{"compound": "nickel monoaluminide", "space_group": "No. 221", "system": "titanium diffusion by exchange with a vacancy, Ni-site substitutional–vacancy pair, vacancy also on the Ni site", "method": "RPBE on r2SCAN geometries", "remark": "the same calculation in r2SCAN missed its lab check; an upper bound", "activation energy for diffusion with a frozen-in vacancy concentration [eV]": 2.30}